Calculated properties

When the yttrium zinc aluminum germanide Y<sub>3</sub>ZnAl<sub>3</sub>Ge<sub>2</sub> [P-62m] is calculated with r2SCAN, the mean Bader effective charge Q<sub>B</sub> of Y is 1.54 e, the mean Bader effective charge Q<sub>B</sub> of Zn is -1.43 e, the mean Bader effective charge Q<sub>B</sub> of Al is 0.37 e and the mean Bader effective charge Q<sub>B</sub> of Ge is -2.16 e.

When the thallium bismuth protactinium sulfide Tl<sub>3</sub>Bi<sub>3</sub>PaS<sub>8</sub> [R-3m] is calculated with r²SCAN+rVV10, the mean Bader effective charge Q<sub>B</sub> of Tl is 0.62 e, the mean Bader effective charge Q<sub>B</sub> of Bi is 1.36 e, the mean Bader effective charge Q<sub>B</sub> of Pa is 2.22 e and the mean Bader effective charge Q<sub>B</sub> of S is -1.02 e.

When Cs<sub>2</sub>IrBr<sub>2</sub>F<sub>4</sub> [I4/mmm] is calculated with r²SCAN+rVV10, the mean Bader effective charge Q<sub>B</sub> of Cs is 0.90 e, the mean Bader effective charge Q<sub>B</sub> of Ir is 1.73 e, the mean Bader effective charge Q<sub>B</sub> of Br is -0.44 e and the mean Bader effective charge Q<sub>B</sub> of F is -0.66 e.

We ran r2SCAN on TiTaSbO<sub>6</sub> [P-31c] and found that its mean Bader effective charge Q<sub>B</sub> of Ti is 2.33 e, its mean Bader effective charge Q<sub>B</sub> of Ta is 2.99 e, its mean Bader effective charge Q<sub>B</sub> of Sb is 2.14 e and its mean Bader effective charge Q<sub>B</sub> of O is -1.24 e.

We ran r²SCAN+rVV10 on W<sub>2</sub>MoSe<sub>4</sub>S<sub>2</sub> [P3m1] and found that its mean Bader effective charge Q<sub>B</sub> of W is 1.32 e, its mean Bader effective charge Q<sub>B</sub> of Mo is 1.04 e, its mean Bader effective charge Q<sub>B</sub> of Se is -0.55 e and its mean Bader effective charge Q<sub>B</sub> of S is -0.75 e.

We ran r2SCAN on HfPdAu<sub>2</sub> intermetallic [Pmmn] and found that its mean Bader effective charge Q<sub>B</sub> of Hf is 1.93 e, its mean Bader effective charge Q<sub>B</sub> of Pd is -0.52 e and its mean Bader effective charge Q<sub>B</sub> of Au is -0.70 e.

We ran r²SCAN+rVV10 on SrAuSbTe<sub>3</sub> [P2<sub>1</sub>/m] and found that its mean Bader effective charge Q<sub>B</sub> of Sr is 1.47 e, its mean Bader effective charge Q<sub>B</sub> of Au is -0.33 e, its mean Bader effective charge Q<sub>B</sub> of Sb is 0.73 e and its mean Bader effective charge Q<sub>B</sub> of Te is -0.62 e.

When the scandium tungsten oxide ScW<sub>4</sub>O<sub>12</sub> [C2/m] is calculated with r²SCAN+U, the mean Bader effective charge Q<sub>B</sub> of Sc is 2.12 e, the mean Bader effective charge Q<sub>B</sub> of W is 3.02 e and the mean Bader effective charge Q<sub>B</sub> of O is -1.18 e.

We ran r2SCAN on La2Ir2Si2B [C2/m] and found that its mean Bader effective charge Q<sub>B</sub> of La is 1.54 e, its mean Bader effective charge Q<sub>B</sub> of Ir is -1.71 e, its mean Bader effective charge Q<sub>B</sub> of Si is 0.20 e and its mean Bader effective charge Q<sub>B</sub> of B is -0.07 e.

We ran r2SCAN on Y<sub>2</sub>RhSn intermetallic [P4/mmm] and found that its mean Bader effective charge Q<sub>B</sub> of Y is 1.55 e, its mean Bader effective charge Q<sub>B</sub> of Rh is -1.83 e and its mean Bader effective charge Q<sub>B</sub> of Sn is -1.27 e.

When Ba<sub>2</sub>Pd<sub>6</sub>AsP [R-3m] is calculated with r2SCAN, the mean Bader effective charge Q<sub>B</sub> of Ba is 1.33 e, the mean Bader effective charge Q<sub>B</sub> of Pd is -0.36 e, the mean Bader effective charge Q<sub>B</sub> of As is -0.31 e and the mean Bader effective charge Q<sub>B</sub> of P is -0.19 e.

When ZrMo<sub>3</sub>B<sub>2</sub>C<sub>2</sub> [Amm2] is calculated with r2SCAN, the mean Bader effective charge Q<sub>B</sub> of Zr is 1.90 e, the mean Bader effective charge Q<sub>B</sub> of Mo is 1.02 e, the mean Bader effective charge Q<sub>B</sub> of B is -0.79 e and the mean Bader effective charge Q<sub>B</sub> of C is -1.69 e.

When the tantalum vanadium indium carbide Ta<sub>2</sub>V<sub>4</sub>In<sub>3</sub>C<sub>3</sub> [C2/c] is calculated with r2SCAN, the mean Bader effective charge Q<sub>B</sub> of Ta is 1.36 e, the mean Bader effective charge Q<sub>B</sub> of V is 1.17 e, the mean Bader effective charge Q<sub>B</sub> of In is -0.54 e and the mean Bader effective charge Q<sub>B</sub> of C is -1.93 e.

When V<sub>6</sub>SiSb [Pm-3] is calculated with r2SCAN, the mean Bader effective charge Q<sub>B</sub> of V is 0.46 e, the mean Bader effective charge Q<sub>B</sub> of Si is -1.35 e and the mean Bader effective charge Q<sub>B</sub> of Sb is -1.43 e.

When BaScHO<sub>2</sub> [P3<sub>2</sub>21] is calculated with r2SCAN, the mean Bader effective charge Q<sub>B</sub> of Ba is 1.53 e, the mean Bader effective charge Q<sub>B</sub> of Sc is 2.00 e, the mean Bader effective charge Q<sub>B</sub> of O is -1.41 e and the mean Bader effective charge Q<sub>B</sub> of H is -0.71 e.

We ran r²SCAN+rVV10 on KReOBr4 [C2/m] and found that its mean Bader effective charge Q<sub>B</sub> of K is 0.83 e, its mean Bader effective charge Q<sub>B</sub> of Re is 1.99 e, its mean Bader effective charge Q<sub>B</sub> of O is -1.00 e and its mean Bader effective charge Q<sub>B</sub> of Br is -0.46 e.

We ran r2SCAN on Sc6RuSb2 [P-62m] and found that its mean Bader effective charge Q<sub>B</sub> of Sc is 1.34 e, its mean Bader effective charge Q<sub>B</sub> of Ru is -3.71 e and its mean Bader effective charge Q<sub>B</sub> of Sb is -2.17 e.

When the titanium indium oxide Ti<sub>3</sub>InO [Imma] is calculated with r2SCAN, the mean Bader effective charge Q<sub>B</sub> of Ti is 0.92 e, the mean Bader effective charge Q<sub>B</sub> of In is -1.26 e and the mean Bader effective charge Q<sub>B</sub> of O is -1.51 e.

When Sc<sub>4</sub>Pt<sub>2</sub>Zn<sub>5</sub> intermetallic [P2/m] is calculated with r2SCAN, the mean Bader effective charge Q<sub>B</sub> of Sc is 1.55 e, the mean Bader effective charge Q<sub>B</sub> of Pt is -1.67 e and the mean Bader effective charge Q<sub>B</sub> of Zn is -0.57 e.

We ran r²SCAN+rVV10 on Li<sub>2</sub>InSbI<sub>6</sub> [R-3] and found that its mean Bader effective charge Q<sub>B</sub> of Li is 0.91 e, its mean Bader effective charge Q<sub>B</sub> of In is 0.67 e, its mean Bader effective charge Q<sub>B</sub> of Sb is 1.05 e and its mean Bader effective charge Q<sub>B</sub> of I is -0.59 e.

We ran r²SCAN+rVV10 on the cesium palladium antimonide Cs<sub>2</sub>PdSb<sub>2</sub> [Cmcm] and found that its mean Bader effective charge Q<sub>B</sub> of Cs is 0.72 e, its mean Bader effective charge Q<sub>B</sub> of Pd is -0.51 e and its mean Bader effective charge Q<sub>B</sub> of Sb is -0.46 e.

When the calcium lanthanum nitride CaLa<sub>3</sub>N [Pm-3m] is calculated with r²SCAN+rVV10, the mean Bader effective charge Q<sub>B</sub> of Ca is 0.98 e, the mean Bader effective charge Q<sub>B</sub> of La is 0.30 e and the mean Bader effective charge Q<sub>B</sub> of N is -1.87 e.

When ErMo(CN)8·4H2O [P4/nmm] is calculated with r²SCAN+rVV10, the mean Bader effective charge Q<sub>B</sub> of Er is 2.34 e, the mean Bader effective charge Q<sub>B</sub> of Mo is 2.06 e, the mean Bader effective charge Q<sub>B</sub> of C is 0.84 e, the mean Bader effective charge Q<sub>B</sub> of O is -1.26 e, the mean Bader effective charge Q<sub>B</sub> of N is -1.39 e and the mean Bader effective charge Q<sub>B</sub> of H is 0.64 e.

When Ag<sub>8</sub>ZnAl<sub>2</sub> intermetallic [C2/m] is calculated with r2SCAN, the mean Bader effective charge Q<sub>B</sub> of Ag is -0.31 e, the mean Bader effective charge Q<sub>B</sub> of Zn is 0.33 e and the mean Bader effective charge Q<sub>B</sub> of Al is 1.07 e.

When Mg6Cu16Si7 [Fm-3m] is calculated with r2SCAN, the mean Bader effective charge Q<sub>B</sub> of Mg is 1.59 e, the mean Bader effective charge Q<sub>B</sub> of Cu is -0.43 e and the mean Bader effective charge Q<sub>B</sub> of Si is -0.38 e.

We ran r2SCAN on LaRuGa<sub>2</sub> intermetallic [P2<sub>1</sub>/m] and found that its mean Bader effective charge Q<sub>B</sub> of La is 1.33 e, its mean Bader effective charge Q<sub>B</sub> of Ru is -0.97 e and its mean Bader effective charge Q<sub>B</sub> of Ga is -0.18 e.

When ScHf [Pmmn] is calculated with r2SCAN, the mean Bader effective charge Q<sub>B</sub> of Sc is 1.07 e and the mean Bader effective charge Q<sub>B</sub> of Hf is -1.07 e.

When the actinium zinc tantalum oxide AcZnTaO<sub>5</sub> [C2/c] is calculated with r2SCAN, the mean Bader effective charge Q<sub>B</sub> of Zn is 1.31 e, the mean Bader effective charge Q<sub>B</sub> of Ac is 2.35 e, the mean Bader effective charge Q<sub>B</sub> of Ta is 3.03 e and the mean Bader effective charge Q<sub>B</sub> of O is -1.34 e.

When BaLaAuTe<sub>2</sub>S [Cmcm] is calculated with r²SCAN+rVV10, the mean Bader effective charge Q<sub>B</sub> of Ba is 1.43 e, the mean Bader effective charge Q<sub>B</sub> of La is 1.78 e, the mean Bader effective charge Q<sub>B</sub> of Au is -0.26 e, the mean Bader effective charge Q<sub>B</sub> of Te is -0.95 e and the mean Bader effective charge Q<sub>B</sub> of S is -1.05 e.

We ran r2SCAN on the zirconium niobium gold germanide ZrNbAu<sub>2</sub>Ge<sub>4</sub> [P4mm] and found that its mean Bader effective charge Q<sub>B</sub> of Zr is 1.51 e, its mean Bader effective charge Q<sub>B</sub> of Nb is 1.10 e, its mean Bader effective charge Q<sub>B</sub> of Au is -0.43 e and its mean Bader effective charge Q<sub>B</sub> of Ge is -0.44 e.

When Y<sub>8</sub>PtAu<sub>2</sub> intermetallic [C2/m] is calculated with r2SCAN, the mean Bader effective charge Q<sub>B</sub> of Y is 1.20 e, the mean Bader effective charge Q<sub>B</sub> of Pt is -3.41 e and the mean Bader effective charge Q<sub>B</sub> of Au is -3.08 e.

When BaBiGaO4 [P21/m] is calculated with r2SCAN, the mean Bader effective charge Q<sub>B</sub> of Ba is 1.63 e, the mean Bader effective charge Q<sub>B</sub> of Bi is 1.79 e, the mean Bader effective charge Q<sub>B</sub> of Ga is 1.86 e and the mean Bader effective charge Q<sub>B</sub> of O is -1.32 e.